Calculated properties

1. H-modified Mo(110) (1.2 H nm⁻² added to the bare surface), recoil ejection of Mo from the surface, outward kick perpendicular to the surface on the Mo atom (10 Mo-Mo plus 1 Mo-H surface bonds, 1.11 Å below the top atom), 0.84 nm² supercell at 0 K, one trajectory after 7.981 eV recoil: r2SCAN molecular dynamics normal kinetic energy of the Mo atom at 137.19 fs 1.02 eV, normal kinetic energy of the Mo atom at 174.59 fs 0.69 eV, normal kinetic energy of the Mo atom at 220.79 fs 0.52 eV